Crystal & Space group & System & Method & Remark & Surface formation energy [J m-2] \\
\hline
Sn$_{2}$Ru$_{8}$Ta$_{3}$Ti$_{3}$ (211) & Pm$\bar{3}$m, cubic & - & r²SCAN+rVV10 & - & 2.41 \\
TlAsS3 & Immm & (110) surface & r²SCAN+rVV10 & - & 0.18 \\
Sc$_{2}$Sr$_{2}$O$_{5}$ (111) & C2/m, monoclinic & - & r²SCAN & perhaps lowered by a distortion & 0.89 \\
In$_{2}$Au$_{15}$Cu$_{2}$Nb (10$\bar{1}$) & C2/m, monoclinic & - & r²SCAN & - & 0.94 \\
SrKSiTe$_{3}$ (001) & C2/m, monoclinic & - & r²SCAN & may be polar & 0.60 \\
W$_{2}$ZnSrNa$_{8}$N$_{8}$ (11$\bar{1}$) & C2, monoclinic & - & r²SCAN & may be polar & 0.68 \\
LiCl·H$_{2}$O (111) & Pmma, orthorhombic & - & r²SCAN+rVV10 & - & 0.34 \\
SnP & I4mm & (110) surface & r²SCAN & - & 0.50 \\
K$_{19}$InSnC$_{11}$N$_{22}$ ($\bar{1}$11) & P1, triclinic & - & r²SCAN+rVV10 & - & 0.34 \\
In$_{3}$Au$_{7}$Pd$_{8}$ (119) & Amm2, orthorhombic & - & r²SCAN+rVV10 & - & 1.47 \\
ZnPt$_{2}$ (103) & I4/mmm, tetragonal & - & r²SCAN & - & 1.54 \\
AgBi2Te4 & C2/m & (401) surface & r²SCAN+rVV10 & - & 0.33 \\
WZr$_{15}$O$_{9}$N$_{16}$ (10$\bar{1}$1) & R3, rhombohedral & - & r²SCAN & may be polar & 1.78 \\
InCuBaS$_{3}$ (211) & Cm, monoclinic & - & r²SCAN+rVV10 & - & 0.50 \\
LaMgCu & P-62m & (11-21) surface & r²SCAN & - & 0.92 \\
Ir2CuB & P63/mmc & (0001) surface & r²SCAN & - & 1.96 \\